Computed values

In2Ga2AlAs5 (Cm), Sn substituting for In (site 1 of 2), 1 in 6 by PBEsol -> substitution energy 0.65 eV
Pd2Rh (P-3m1), neutral Rh-on-Pd antisite (RhPd), 27-atom cell by r2SCAN -> density of states within about 0.4 eV of the Fermi level 1.639 states/eV per atom
ordered TaAs0.5P0.5 (Imm2), (100) facet, 10.1 Å film by PBE -> density of states within about 0.2 eV of the Fermi level 0.443 states/eV per atom
HfN (hafnium nitride) (P6_3/mmc) by PBEsol -> formation energy -1.95 eV/atom; vs observed: HfN (cubic, Fm-3m): formation enthalpy = -88.24 kcal/mol
Bi2Sb2SeTe5 (P-1), Pb substituting for Bi (PbBi), 1 in 6 by PET-MAD-S 1.6+D3(BJ) (machine-learned potential) -> substitution energy -0.28 eV
CuAl2 (copper dialuminide) (I4/mmm), Pt substituting for Cu (PtCu), 1 in 9 by MACE-MPA-0 (machine-learned potential) (remark: doubtful: it includes the strain energy of another functional's geometry) -> substitution energy -1.81 eV
LiS6Ti3 (P-3m1), Hf substituting for Ti (HfTi) (site 2 of 2), 1 in 9 by PBE (remark: doubtful) -> density of states within about 0.4 eV of the Fermi level 0.352 states/eV per atom
TaMo3S5Se3 (P3m1), In substituting for Mo (next to 6 S), 11.1% In by PBEsol -> net spin moment of the cell 0.000 μB, largest spin moment on one atom 0.000 μB
Ni4TaTi (F-43m) by RPBE -> density of states within about 0.4 eV of the Fermi level 1.269 states/eV per atom, spin polarisation near the Fermi level 11.19 %, largest spin moment on one atom 0.319 μB
MgSnTe4Ti, Bi substituting for Sn (BiSn) in a sheet, 1 in 4 by PBE -> lattice constant a 4.160 Å, height between the outermost atoms 11.02 Å, mean distance from the doped site to its 3 nearest neighbours 2.993 Å, change in area per atom 2.488 %
CWZr (P3m1) by PBE -> density of states within about 0.4 eV of the Fermi level 0.565 states/eV per atom
F6TiTl2 (P-3m1) by PBE -> shear modulus (Hill average) 6.32 GPa, Young's modulus (Hill average) 17.43 GPa, elastic constant C11 39.27 GPa, elastic constant C12 23.90 GPa, elastic constant C13 15.73 GPa, elastic constant C33 31.98 GPa
BaO12Sn2Sr3Zr2 (I4mm) by MACE-MPA-0 (machine-learned potential) -> highest zone-centre vibration of the computed cell 802.5 cm⁻¹
FeCr2O4 (iron chromite) (Fd-3m), neutral Li at an interstitial site (Li_i), 28-atom cell by revPBE -> density of states within about 0.4 eV of the Fermi level 0.235 states/eV per atom, spin polarisation near the Fermi level 90.10 %, net spin moment of the cell 8.98 μB, largest spin moment on one atom 3.276 μB
1T-platinum diselenide, freestanding sheet, 1 layer by LDA (VWN) -> computed smallest direct gap 1.482 eV
Li2MgPb (P6_3/mmc) by PBEsol -> computed band gap 0.00 eV